Simulation summary

formula & system & functional & theoretical electronic band gap [eV] \\
\hline
PbFCl-type SrFBr & (100) slab, slab thickness = 4.2 Å & revPBE & 4.94 \\